DFT results

According to r²SCAN, BaAuSnGe2 (I4mm) has a theoretical density of 8.019 g/cm^3, an avg. NN distance rNN of 2.851 Å, a cell length a of 4.832 Å, a unit-cell edge length c of 10.61 Å, an average distance from Sn to its 4 nearest neighbors of 2.816 Å and an average distance from Ge to its 4 nearest neighbors of 2.732 Å.

At the r2SCAN+rVV10 level, Ba2I2Te (R-3m) shows a theoretical density of 4.563 g/cm^3, an avg. NN distance rNN of 3.450 Å, a cell length a of 5.025 Å, a unit-cell edge length c of 32.75 Å and an average Ba-site bond length (6 nearest neighbors) of 3.479 Å.

At the HSE06 level, Mg2BiSbO6 (R-3) shows a theoretical density of 6.297 g/cm^3, an avg. NN distance rNN of 2.033 Å, a cell length a of 5.506 Å, a unit-cell edge length c of 14.33 Å and an average Mg-site bond length (6 nearest neighbors) of 2.158 Å.

At the r²SCAN level, AgScO2 (P63/mmc) shows a theoretical density of 5.531 g/cm^3, an avg. NN distance rNN of 2.086 Å, a cell length a of 3.213 Å, a unit-cell edge length c of 12.41 Å and an average distance from Sc to its 6 nearest neighbors of 2.121 Å.

At the r²SCAN level, ordered Rb0.5Li0.5O (P63/mmc) shows a theoretical density of 3.667 g/cm^3, an avg. NN distance rNN of 1.986 Å, a cell length a of 3.472 Å, a unit-cell edge length c of 10.80 Å and an average Rb-site bond length (6 nearest neighbors) of 2.794 Å.

According to r²SCAN, Al2Mg6N (Fm-3m) has a theoretical density of 2.184 g/cm^3, an avg. NN distance rNN of 2.336 Å, a cell length a of 8.663 Å and an average Al-site bond length (12 nearest neighbors) of 3.063 Å.

At the r²SCAN level, CGe4Pb (P3m1) shows a theoretical density of 6.742 g/cm^3, an avg. NN distance rNN of 2.279 Å, a cell length a of 3.374 Å, a unit-cell edge length c of 12.73 Å and an average Pb-site bond length (4 nearest neighbors) of 3.241 Å.

In experiments on In (face-centred tetragonal, I4/mmm), the density is 7.3 g/cm³ (293.2 K). According to PBEsol, bcc In has a theoretical density of 7.410 g/cm^3, an avg. NN distance rNN of 3.221 Å, a cell length a of 3.720 Å and an average distance from In to its 8 nearest neighbors of 3.221 Å.

At the HSE06 level, AlAuSe2 (I-42d) shows a theoretical density of 6.529 g/cm^3, an avg. NN distance rNN of 2.460 Å, a cell length a of 5.894 Å, a unit-cell edge length c of 11.18 Å and an average Se-site bond length (4 nearest neighbors) of 2.514 Å.

According to r²SCAN, RbAlBr5Cl (P1) has a theoretical density of 2.975 g/cm^3, an avg. NN distance rNN of 2.445 Å, a cell length a of 6.192 Å, a b of 6.856 Å, a unit-cell edge length c of 7.421 Å and a mean shortest distance from Br to any other atom of 2.356 Å.

According to r²SCAN, baddeleyite-type FLuO has a theoretical density of 8.737 g/cm^3, an avg. NN distance rNN of 2.199 Å, a cell length a of 5.471 Å, a b of 5.394 Å, a unit-cell edge length c of 5.490 Å and a β (conventional cell) of 99.86 °.

At the r²SCAN level, NbO6PbTa (Cm) shows a theoretical density of 7.155 g/cm^3, an avg. NN distance rNN of 1.939 Å, a cell length a of 10.01 Å, a b of 3.858 Å, a unit-cell edge length c of 7.593 Å and a β (conventional cell) of 114.0 °.